Within ωB97M-V/SMD//B3LYP-D4, the first transition state in the aqueous cleavage of the Mo-N bond of MoO2(OH)-NHMoO2OH (a cluster model of the oxidised surface of a nitride of Mo) by HO2⁻ (keeping its O-O bond) (3 further explicit waters, etchant at 1 mol/L, a path on which the metal first binds the new group; at this point: Mo-O forms) is found to have a Wiberg bond index (WBI) for the Mo-N bond to the departing group of 0.49, an intrinsic atomic orbital partial charge on the central molybdenum atom of 1.84 e, an IAO partial charge of the leaving nitrogen atom of -0.96 e and a Wiberg bond index of the forming Mo–O bond of 0.04.